## ZrGeO4 [P4/nbm, no. 125]
r2SCAN meta-GGA results
CBM effective mass: 1.25 m_0

## MgZnSiGeO6 [R3], -1.5% biaxial strain in the (0001) plane
DFT (PBEsol) results
remark: doubtful
hole effective mass (harmonic mean over directions): 1.950 m_0